Computed values

Formula; Case; Functional; Remark; Energy relative to its polar form at -2 V/nm [meV per 10-atom cell]; Energy relative to its polar form at -1 V/nm [meV per 10-atom cell]; Energy relative to its polar form at -0.4 V/nm [meV per 10-atom cell]; Energy relative to its polar form at 0 V/nm [meV per 10-atom cell]; Energy relative to its polar form at 0.4 V/nm [meV per 10-atom cell]; Energy relative to its polar form at 1 V/nm [meV per 10-atom cell]
CuInP2S6-type monolayer of CuInP2S6 at the transition state of uniform reversal with its dipole opposite to the polar form's; the polar form is taken with its dipole pointing up, in an applied vertical field D/ε0, positive upward, atoms held fixed; r2SCAN+rVV10; not checked against measurements; 226.60; 236.23; 242.07; 245.99; 249.93; 255.88
CuInP2S6-type monolayer of CuInP2Se6 at the transition state of uniform reversal with its dipole opposite to the polar form's; the polar form is taken with its dipole pointing up, in an applied vertical field D/ε0, positive upward, atoms held fixed; DFT (PBEsol); not checked against measurements; 48.31; 55.48; 59.86; 62.80; 65.76; 70.25